First-principles data

vdW-DF gives the (100) facet of WTaN2 [Imm2, no. 44] (5.8 Å film) a D(E) averaged from about 0.2 eV below to about 0.2 eV above E_F of 0.634 states/eV per atom.

r²SCAN gives the (0001) facet of hexagonal close-packed La (14.9 Å film) a D(E) averaged from about 0.2 eV below to about 0.2 eV above E_F of 2.334 states/eV per atom.

GGA-PBEsol gives Ge7C [Cm, no. 8] a D(E) averaged from about 0.2 eV below to about 0.2 eV above E_F of 0.079 states/eV per atom.

GGA-PBE gives a (010) slab of CoFe3 (about 8 Å thick ({110} on the underlying cubic axes), with Mn for the outermost Co) a D(E) averaged from about 0.2 eV below to about 0.2 eV above E_F of 1.016 states/eV per atom, a spin polarisation near the Fermi level of -16.20 % and a max. atomic spin moment m_s of 3.203 μB.

LDA (VWN) predicts that Cu2Pt [P-3m1, no. 164] has a D(E) averaged from about 0.2 eV below to about 0.2 eV above E_F of 0.373 states/eV per atom and a ⟨v_F⟩ of 8.018 10⁵ m/s.

GGA-PBE gives PdTiSi2 [P21/m, no. 11] a D(E) averaged from about 0.2 eV below to about 0.2 eV above E_F of 0.332 states/eV per atom.

GGA-PBEsol predicts that the (100) surface of LaRhGe3 [I4mm] (6.6 Å film) has a D(E) averaged from about 0.2 eV below to about 0.2 eV above E_F of 0.368 states/eV per atom.

LDA (VWN) gives SnTi3 [Cmcm, no. 63] a D(E) averaged from about 0.2 eV below to about 0.2 eV above E_F of 1.011 states/eV per atom.

GGA-PBEsol gives the (001) facet of rutile-type RuO2 (7.8 Å film) a D(E) averaged from about 0.2 eV below to about 0.2 eV above E_F of 0.515 states/eV per atom.

revPBE gives a (110) slab of GaMn (about 9 Å thick ({100} on the underlying cubic axes), with Sn for the outermost Ga) a D(E) averaged from about 0.2 eV below to about 0.2 eV above E_F of 0.516 states/eV per atom, a spin polarisation near the Fermi level of -19.35 % and a max. atomic spin moment m_s of 2.565 μB.

GGA-PBEsol predicts that the (001) surface of Pt2Ge3 [Pnma] (9.3 Å film) has a D(E) averaged from about 0.2 eV below to about 0.2 eV above E_F of 0.340 states/eV per atom.

DFT-LDA gives CaFe2P2 [I4/mmm] a D(E) averaged from about 0.2 eV below to about 0.2 eV above E_F of 0.403 states/eV per atom.

GGA-PBEsol predicts that hcp Pb [P63/mmc] has a D(E) averaged from about 0.2 eV below to about 0.2 eV above E_F of 0.567 states/eV per atom and a ⟨v_F⟩ of 11.19 10⁵ m/s.

r2SCAN+rVV10+SOC predicts that InGaNSb [Cm] (remark: doubtful) has a D(E) averaged from about 0.2 eV below to about 0.2 eV above E_F of 0.234 states/eV per atom.

BLYP predicts that a (110) slab of CoSi2 (about 8 Å thick, with Fe for the outermost Si) has a D(E) averaged from about 0.2 eV below to about 0.2 eV above E_F of 0.876 states/eV per atom, a spin polarisation near the Fermi level of -19.69 % and a max. atomic spin moment m_s of 2.707 μB.

GGA-PBEsol gives the (0001) facet of NiFe2 [P-3m1, no. 164] (7.2 Å film) a D(E) averaged from about 0.2 eV below to about 0.2 eV above E_F of 1.192 states/eV per atom, a spin polarisation near the Fermi level of -81.48 % and a max. atomic spin moment m_s of 2.947 μB.

r2SCAN+rVV10 gives a (010) slab of Al3Ag (about 12 Å thick ({110} on the underlying cubic axes), with Cu for the outermost Ag) (remark: doubtful) a D(E) averaged from about 0.2 eV below to about 0.2 eV above E_F of 0.409 states/eV per atom.

LDA+SOC gives the (001) facet of In [Im-3m, no. 229] (11.2 Å film) (remark: doubtful: the k-mesh, or the interpolation on it, may be too coarse) a D(E) averaged from about 0.2 eV below to about 0.2 eV above E_F of 0.496 states/eV per atom.

RPBE gives the (010) facet of Au3Pt [C2/m, no. 12] (5.7 Å film) (remark: doubtful) a D(E) averaged from about 0.2 eV below to about 0.2 eV above E_F of 0.355 states/eV per atom.

PW91 gives Zn3CuNi2 [P4/mmm, no. 123] a D(E) averaged from about 0.2 eV below to about 0.2 eV above E_F of 0.352 states/eV per atom.

GGA-PBEsol gives the (010) surface of Zr3CN2 [Immm] (9.2 Å film) a D(E) averaged from about 0.2 eV below to about 0.2 eV above E_F of 0.239 states/eV per atom.

GGA-PBEsol gives the (001) facet of alpha-WSi2 (3.9 Å film) a D(E) averaged from about 0.2 eV below to about 0.2 eV above E_F of 1.127 states/eV per atom.

GGA-PBEsol gives the (001) facet of FeSb2 [Pnnm, no. 58] (4.7 Å film) (remark: doubtful) a D(E) averaged from about 0.2 eV below to about 0.2 eV above E_F of 1.177 states/eV per atom.

GGA-PBEsol gives the (110) facet of AlNiRuTa [P4mm, no. 99] (4.2 Å film) a D(E) averaged from about 0.2 eV below to about 0.2 eV above E_F of 0.727 states/eV per atom.